When Ge(O) in low quartz (SiO₂) (1 in every 18 substituted) is calculated with hybrid DFT (HSE06), the mean dopant-site bond length (CN = 2) is 2.386 Å and the volume change per atom is 5.327 %.
When Co(Hg) in trigonal HgO in P3₂21 (x_Co = 16.7%) is calculated with r²SCAN+rVV10 (remark: doubtful), the mean dopant-site bond length (CN = 2) is 1.981 Å.